DFT results

HSE gives a neutral H interstitial in AgPbSeF in P4/nmm (32-atom cell) a theoretical largest E_g near the Fermi energy of 1.772 eV and a theoretical HOMO-LUMO energy gap ΔE_HL of 0.000 eV.

B3PW91 gives the Mg_i⁰ defect in MgCd7S4Se4 in P1 (supercell of 32 atoms) a theoretical largest E_g near the Fermi energy of 1.080 eV and a theoretical HOMO-LUMO energy gap ΔE_HL of 0.959 eV.